DFT results

According to r²SCAN, the (0001) facet of Sc$_{3}$InTe$_{6}$ (space group No. 146) has a surface energy of 0.09 J/m².
At the r2SCAN+rVV10 level, the (010) facet of TlGeTe$_{2}$ (space group No. 55) shows a surface energy of 0.25 J/m².